Calculated properties

compound & space group & system & functional & electron effective mass [mₑ] \\
\hline
Sn2PtS5Se & Cm & - & HISS & 0.81 \\
InSbSe & Pm & sheet, 2 layers & r2SCAN+D3(BJ) & 0.27 \\
monoclinic Al$_2$Ge$_2$O$_7$ & C2/c, No. 15 & - & r2SCAN meta-GGA & 0.40 \\
MgCd2Cl6 & C2/m & sheet, 1 layer & rVV10 & 0.50 \\
tetragonal BeZnCuGaS$_4$ & I-4, No. 82 & - & DFT (PBEsol) & 0.22 \\
monoclinic SnPtS$_2$Se$_2$ & Cm, No. 8 & - & TASK & 0.48 \\
orthorhombic RuSbP & Pmn2$_1$, No. 31 & - & HSE06 hybrid DFT & 0.60 \\
monoclinic Na$_3$Li$_2$RuO$_4$ & C2, No. 5 & - & r2SCAN meta-GGA & 3.35 \\